## cubic CTi in Fm-3m, nitrogen atoms randomly occupying carbon lattice sites, 2.9 defects per 100 lattice sites, i.e. 6% of the C sublattice
PBEsol results
N(E_F): 0.17 states/(eV atom)

## otherwise H-terminated 4H-SiC(000-1) with bilayer steps, reaction PH3(g) → PH2* + H* (dissociative adsorption) at two neighbouring atoms of a step's edge (bare Si and bare Si), periodic surface cell, 2.62 nm²
r²SCAN+rVV10 results
remark: this method missed its lab check on barriers; a barrierless path may exist; a spin crossing wasn't calculated; a structure isn't fully relaxed; its electronic state is in doubt
E_TS relative to separated reactants: -0.38 eV

## transformation of Ge(OH)3(OGeF(OH)2) into GeFCl(OH)2 and Ge(OH)4 by reaction with HCl under aqueous conditions, undissociated solutes at 1 mol L⁻¹ in pure water, no explicit solvent molecules
ωB97M-V/C-PCM//B3LYP-D4 results
remark: checked against only a few measurements
reaction Gibbs energy Δ_rG at 25 °C: -21.1 kJ mol⁻¹

## orthorhombic Pca2_1 ZrO2 doped with Si on 6.25% of the cation sites, with uncompensated vacancies on 1.56% of the O sites, zero stress, single Zr30Si2O63 SQS, single domain, axis 1 ∥ long axis, axis 3 ∥ P (fluorite reference)
r2SCAN results
remark: not checked against measurements
piezoelectric coefficient e33: -1.49 C m⁻²
piezoelectric coefficient e31: -1.59 C m⁻²
piezoelectric coefficient e32: -1.33 C m⁻²
piezoelectric coefficient e15: -0.24 C m⁻²
piezoelectric coefficient e24: 0.75 C m⁻²